DFT results

| formula | space group | case | method | remark | result |
|---|---|---|---|---|---|
| monoclinic hafnium oxide | P21/c | F_i center, net spin 2 μB at charge +1 and 1 μB at charge 0, in a metastable form at charge 0 | HISS | the same atoms are lower as another defect | mass-weighted displacement ΔQ between the charge states (+1/0) 3.73 amu^½ Å; largest displacement of an atom between the charge states (+1/0) 0.40 Å |
| InGaZnO4 | P2/m | P on O's site, with its cations ordered, on the O site with 3 In + 1 Zn neighbours at a mean 2.12 Å, net spin 0 μB at charge +7 and 1 μB at charge +6, in a metastable form at charge +7 | DD-r²SCAN | it has rearranged away from the named sites; one charge is never the lowest (negative U); an unsure charge correction | mass-weighted displacement ΔQ between the charge states (+7/+6) 9.99 amu^½ Å; largest displacement of an atom between the charge states (+7/+6) 0.68 Å |
| alpha-gallium nitride | - | H_i-Ge_Ga, net spin 1 μB at charge +1 and 0 μB at charge 0, in a metastable form at charge +1 | HSE06 | one charge is never the lowest (negative U); the pair isn't bound at some charges | mass-weighted displacement ΔQ between the charge states (+1/0) 2.25 amu^½ Å; largest displacement of an atom between the charge states (+1/0) 0.30 Å |
| alpha-Al2O3 | R-3c | Ca on Al's site, net spin 1 μB at charge 0 and 0 μB at charge -1 | HISS | - | mass-weighted displacement ΔQ between the charge states (0/-1) 1.75 amu^½ Å; largest displacement of an atom between the charge states (0/-1) 0.17 Å |
| diamond cubic silicon | Fd-3m | V_Si-As_Si, net spin 1 μB at charge 0 and 0 μB at charge -1 | HISS | the spin is unsure | mass-weighted displacement ΔQ between the charge states (0/-1) 4.35 amu^½ Å; largest displacement of an atom between the charge states (0/-1) 0.45 Å |
| beta-Si3N4 | P63/m | Rh on Si's site, net spin 3 μB at charge -2 and 2 μB at charge -3, in a metastable form at charge -3 | HSE06 | one charge is never the lowest (negative U) | mass-weighted displacement ΔQ between the charge states (-2/-3) 5.27 amu^½ Å; largest displacement of an atom between the charge states (-2/-3) 0.57 Å |
| interstitial oxygen near the interface between amorphous SiO2 and the underlying amorphous InGaZnO4 | - | 2.9 Å into the amorphous InGaZnO4 from interface 2, bonded to 2 O + 1 Zn at charge +2, bonded to 1 In + 1 Si + 2 Zn at charge -2 | HSE06 | one site in one model; the glass itself may hold the carrier; its depth differs with its charge; this method missed its lab check; includes rebonding | mass-weighted displacement ΔQ between the charge states (+2/+1) 8.5 amu^½ Å |
| alpha-quartz silica | P3221 | Al_Si center, net spin 1 μB at charge 0 and 0 μB at charge -1 | DD-r²SCAN | - | mass-weighted displacement ΔQ between the charge states (0/-1) 2.21 amu^½ Å; largest displacement of an atom between the charge states (0/-1) 0.17 Å |
| 4H-silicon carbide | - | Ca_Si center, on the quasi-cubic site of Si, net spin 1 μB at charge +1 and 2 μB at charge 0 | HSE06 | the spin is unsure; may be a broken-symmetry spin state | mass-weighted displacement ΔQ between the charge states (+1/0) 1.07 amu^½ Å; largest displacement of an atom between the charge states (+1/0) 0.12 Å |
| interstitial H near the interface of nitrided SiO2 on 4H-SiC(11-20) | - | 5.5 Å into the amorphous SiO2 from interface 1, bonded to 1 O at charge +1, bonded to 1 Si at charge -1 | HSE06 | one site in one model; a metastable level; its depth differs with its charge; this method missed its lab check; includes rebonding | mass-weighted displacement ΔQ between the charge states (0/-1) 6.3 amu^½ Å |
| oxygen vacancy (V_O) in the vicinity of the HfO2/Si(001) interface | - | 5.2 Å into the amorphous HfO2 from interface 2, the lower (001) face of Si against HfO2, at a site bonded to 3 Hf | HSE06 | one site in one model; one charge is only metastable; the defect moves or rebonds away from this site; a nearby site is lower; a lower structure may be missing; this method missed its lab check; includes rebonding | mass-weighted displacement ΔQ between the charge states (+2/+1) 22.4 amu^½ Å |
| Si vacancy near the interface of SiO2 on Si(001) under 1.5% biaxial tension | - | 2.1 Å into the Si from interface 1, at a site bonded to 4 Si | HSE06 | one site in one model; a metastable level; the defect moves or rebonds away from this site; includes a wider rearrangement of the stack; this method missed its lab check; includes rebonding | mass-weighted displacement ΔQ between the charge states (+1/0) 8.5 amu^½ Å |